Calculated properties

Within GGA-PBEsol, tetragonal Mn₃NiO [P4/mmm] is found to have a mean atomic volume of 10.7 Å^3/atom.